First-principles data

Sr3Ru2Sn7 (Cmmm)
functional: DFT (r2SCAN)
ΔHf: -0.43 eV per atom

La4SiO8 (Pnma)
functional: r2SCAN shifted to the HSE06 gap
zero-frequency electronic refractive index: 1.92
electronic part of the relative permittivity (εel): 3.69
refractive index n (λ = 589 nm): 1.95
long-wavelength Δn: 0.028
birefringence value (Δn) at λ = 589 nm: 0.030
Abbe value: 45

Tl3PmAc2S6 (C2/m)
functional: r2SCAN+rVV10
ΔHf: -1.71 eV per atom

NbVAl2 (P4/mmm)
functional: DFT (r2SCAN)
electric field gradient (EFG) Vzz at niobium nuclei: 5.83 ×10²¹ V/m²
Nb-site field-gradient asymmetry parameter: 0.00
Nb quadrupolar coupling magnitude: 45.1 MHz
highest Nb NQR frequency: 7.52 MHz
electric field gradient (EFG) Vzz at vanadium nuclei: 2.69 ×10²¹ V/m²
V-site field-gradient asymmetry parameter: 0.00

AcMn3Ga4O12 (Im-3)
functional: hybrid DFT (HSE06)
magnitude of the largest Mn magnetic moment within atomic spheres: 3.37 μB

CsIn2PuBr6 (P1)
functional: r2SCAN+U
average QTAIM charge of Cs: 0.87 e
average QTAIM charge of In: 0.73 e
average QTAIM charge of Pu: 1.95 e
average QTAIM charge of Br: -0.71 e

NiPdIn4 (I4/mcm)
functional: DFT (r2SCAN)
ρλ along the worst axis: 14.7 ×10⁻¹⁶ Ω m²

Ni2(SeO3)F2 (Pnma)
functional: r2SCAN+U
b-axis electron effective mass: 1.7 mₑ
conduction-band effective mass along a: 1.8 mₑ
me*[001]: 2.3 mₑ

Ca2Ni2Ga3 (C2/m)
functional: DFT (r2SCAN)
CIELAB lightness L*: 77
redness (a*): -1
b*: 2
colour coordinate C* (CIELAB): 3

InAsO3 (R3m)
functional: DFT (r2SCAN)
elastic tensor component C11: 169 GPa
elastic tensor component C12: 112 GPa
elastic tensor component C13: 52.7 GPa
elastic tensor component C33: 95.1 GPa
elastic tensor component C44: 17.1 GPa
elastic tensor component C14: 0.9 GPa

Ba2Ru2As2N (C2/m)
functional: DFT (r2SCAN)
volume per atom: 21.9 Å³/atom

CaPtAl3 (Pnma)
functional: DFT (r2SCAN)
volume-specific absorption cross-section σ_abs/V of a small sphere in H₂O (400–700 nm): 17 μm²/μm³
volume-specific absorption cross-section σ_abs/V of a small sphere in H₂O (700–1350 nm): 5.6 μm²/μm³